Simulation summary

crystal & symmetry & system & theory & remark & calculated band gap [eV] \\
\hline
PtAl4Ge & - & (101) film, about 14 Å thick (on the ordered crystal's own axes), with Tl for the outermost Al & HSE & - & 0.0 \\
LaTiGe & P4/nmm & - & HSE & - & 0.0 \\
Tl2ZrBr6 & R-3 & sheet, 1 layer & LDA & - & 2.6 \\
LaRhNiSi2 & P4/nmm & (100) surface, 8.2 Å film & HSE & - & 0.0 \\
Cu4C4N4Se3S & No. 160 & - & GW (G₀W₀@PBEsol) & - & 2.8 \\
Ca2ZnNAs & No. 11 & - & GGA-PBEsol & - & 0.6 \\
CrPt3(0001) surface & No. 194 & 4.5 Å film & GGA-PBEsol & - & 0.0 \\
Nb3W2Mo4 & P-3m1 & (10-10) surface, 11.7 Å film & HSE & - & 0.0 \\
MgAg2Cu & - & (100) film, about 10 Å thick ({110} on the underlying tetragonal axes) & HSE12s+SOC & - & 0.0 \\
Pt4SSe4Te3 & Pm & - & LDA & - & 0.0 \\
Ba3PbCa4Te8 & No. 139 & - & HSE & - & 2.5 \\
Sc3Ta2NbC6 & - & (010) film, about 14 Å thick ({11-20} on the underlying hexagonal axes), with Zr for the outermost Sc & LDA & - & 0.0 \\
Be2SnGeP4(100) surface & No. 82 & 10.5 Å film & r²SCAN & doubtful: the cells may differ in a second way, such as a distortion that only some of them made, so their differences needn't come from the stated change & 1.0 \\
IrInO4 & I41md & - & r²SCAN & - & 0.0 \\
Al5P2Sb3(100) surface & No. 119 & 8.3 Å film & HSE & - & 1.3 \\
NiAgCu4Al2(11-20) surface & No. 160 & 10.3 Å film & r²SCAN+rVV10 & - & 0.0 \\